| compound | symmetry | theory | remark | net magnetic moment [μB per atom] |
|---|---|---|---|---|
| SrV$_3$O$_9$ (strontium vanadium oxide) | No. 20 | DFT-r2SCAN | the magnetic order is undecided | 0.08 |
| BaSrYWO$_6$ | No. 2 | r2SCAN+rVV10 | the magnetic order is undecided | 0.10 |
| Fe-Pt compound Fe$_5$Pt$_4$ | No. 139 | DFT-r2SCAN | - | 1.91 |
| Ho8Cr7TaO32 | I-42m | r2SCAN+U | 4f moments left out | 0.15 |
| Ni9GaB8 | Cmcm | DFT-r2SCAN | - | 0.00 |
| Ba$_3$Ti$_3$O$_8$ (barium titanium oxide) | No. 63 | DFT-HSE06 | - | 0.00 |
| Ag16Cu8OsO4(PO4)7 | P1 | DFT-r2SCAN | the magnetic order is undecided | 0.02 |
| BaGa(BO$_3$)F$_2$ | No. 176 | DFT-r2SCAN | - | 0.00 |
| BaCe2O4 | Pnma | r2SCAN+rVV10 | the magnetic order is undecided | 0.29 |
| Ba3O | Cmme | DFT (LDA) | - | 0.00 |
| La$_2$Zn$_2$O$_5$ (lanthanum zinc oxide) | No. 62 | DFT-r2SCAN | - | 0.00 |
| LiGeSbSe$_3$ | No. 156 | r2SCAN+rVV10 | - | 0.00 |